First-principles data

La3NBr6 [Pbca, #61]; r2SCAN+rVV10; me* along b: 10 mₑ; me* along a: 12 mₑ; electron effective mass along [001]: 30 mₑ
K2Cd2IrO6 [C2/m]; DFT-r2SCAN; me* along a: 0.66 mₑ; me* along b: 1.9 mₑ
barium strontium bromide Ba3SrBr8 [I4/mmm, #139]; r2SCAN+rVV10; effective mass of electrons in the (001) plane: 0.68 mₑ; electron effective mass along [001]: 0.77 mₑ
Ce3FeInS7 [P63]; DFT-r2SCAN; effective mass of electrons in the (001) plane: 50 mₑ; electron effective mass along [001]: 2.7 mₑ